Computed values

[r²SCAN+rVV10] α-cristobalite SiO2(101) with 4.9 single silanols per nm², reaction O-Zr(NMe2)3* + H2S → O-Zr(NMe2)2(SH)* + HNMe2 (co-reactant's ligand exchange; following O-H* + Zr(NMe2)4 → O-Zr(NMe2)3* + HNMe2; the grafted Zr is bonded to one O and one OH of the surface), 1.63 nm² cell (remark: the starting surface has a lower form; charges from the smooth valence density): Bader charge QB (reacting Zr, TS) = 2.49 e, Bader charge QB (reacting N, TS) = -1.24 e, Bader charge QB (reacting S, TS) = -0.33 e, Bader charge QB (reacting H, TS) = 0.24 e